Task: estimate the r2SCAN+U result for orthorhombic CuFeNbO6 [Pmmm].
Answer: largest site-resolved magnetic moment 3.82 μB, magnetic polarization J 0.00 T, absolute spin polarisation at the Fermi level 91 % and energetic preference for ferromagnetism over the lowest-lying alternative ordering -13 meV per magnetic atom

Task: estimate the DFT-r2SCAN result for tetragonal CoK2N [I4/mcm].
Answer: largest site-resolved magnetic moment 1.40 μB, magnetic polarization J 0.00 T and energetic preference for ferromagnetism over the lowest-lying alternative ordering -280 meV per magnetic atom